According to RPA, on RPBE's structures, a (0 0 1)-oriented MgNiSi surface (P4/nmm) (sites: 1) has an adsorption energy of H in the RPA of -0.30 eV, an adsorption energy of CO in the RPA of -0.38 eV and an adsorption energy of H less that of CO in the RPA of 0.07 eV.

According to RPA, on RPBE's structures, a (0 1 0)-oriented Mn₅RuN₂ surface (Cmmm) (sites: 1) has an adsorption energy of H in the RPA of 0.20 eV, an adsorption energy of N in the RPA of -0.14 eV and an adsorption energy of H less that of N in the RPA of 0.33 eV.

According to RPA, on RPBE's structures, the (001) surface of Mn2FeAl (Imm2) (sites: 1) has an adsorption energy of H in the RPA of -0.38 eV, an adsorption energy of N in the RPA of -1.18 eV and an adsorption energy of H less that of N in the RPA of 0.79 eV.

According to RPA, on RPBE's structures, the (0001) surface of IrSe2 (P-3m1) (sites: 1) has an adsorption energy of H in the RPA of -0.49 eV, an adsorption energy of CO in the RPA of -0.06 eV and an adsorption energy of H less that of CO in the RPA of -0.42 eV.

According to RPA, on RPBE's structures, a (1 1 1)-oriented Cu₃AsTe₄ surface (P4̄3m) (sites: 1) has an adsorption energy of H in the RPA of 0.02 eV.

At the RPA, on RPBE's structures level, the (110) surface of ScPd (Pm-3m) (sites: 2) shows an adsorption energy of H in the RPA of -0.52 eV, an adsorption energy of CO in the RPA of -0.95 eV and an adsorption energy of H less that of CO in the RPA of 0.44 eV.

According to RPA, on RPBE's structures, a (1 0 0)-oriented ScHf₃N₄ surface (Pm3̄m) (sites: 1) has an adsorption energy of H in the RPA of -0.71 eV.

At the RPA, on RPBE's structures level, a (1 1 0)-oriented L21 Pd₂HfAl surface (sites: 1) shows an adsorption energy of H in the RPA of -0.42 eV.

At the RPA, on RPBE's structures level, a (101̄0)-oriented θ-TaN surface (sites: 1) shows an adsorption energy of H in the RPA of -1.17 eV, an adsorption energy of N in the RPA of -1.46 eV and an adsorption energy of H less that of N in the RPA of 0.29 eV.

According to RPA, on RPBE's structures, the (0001) surface of Ru3Pt2 (R3m) (sites: 2) has an adsorption energy of H in the RPA of -0.24 eV, an adsorption energy of CO in the RPA of -0.99 eV and an adsorption energy of H less that of CO in the RPA of 0.76 eV.

At the RPA, on RPBE's structures level, a (0001)-oriented ScGa₃Al₂ surface (P3̄m1) (sites: 1) shows an adsorption energy of H in the RPA of 0.16 eV, an adsorption energy of CO in the RPA of -0.63 eV and an adsorption energy of H less that of CO in the RPA of 0.78 eV.

At the RPA, on RPBE's structures level, a (1 0 0)-oriented NaCl-type MnN surface (sites: 1) shows an adsorption energy of H in the RPA of 0.01 eV, an adsorption energy of S in the RPA of 0.80 eV and an adsorption energy of H less that of S in the RPA of -0.79 eV.

At the RPA, on RPBE's structures level, the (0001) surface of D024 TiPd3 (P63/mmc) (sites: 2) shows an adsorption energy of H in the RPA of -0.60 eV, an adsorption energy of CO in the RPA of -1.03 eV and an adsorption energy of H less that of CO in the RPA of 0.43 eV.

According to RPA, on RPBE's structures, a (1 1 1)-oriented Pt₂ZnAl surface (P4/mmm) (sites: 2) has an adsorption energy of H in the RPA of -0.19 eV, an adsorption energy of CO in the RPA of -0.69 eV and an adsorption energy of H less that of CO in the RPA of 0.50 eV.

According to RPA, on RPBE's structures, the (110) surface of ScAg3Hg4 (Im-3m) (sites: 1) (remark: relaxed again to a volume 9% larger than its try's) has an adsorption energy of H in the RPA of -0.02 eV.

According to RPA, on RPBE's structures, a (112̄0)-oriented NiPtSn surface (P6₃/mmc) (sites: 1) has an adsorption energy of H in the RPA of -0.33 eV.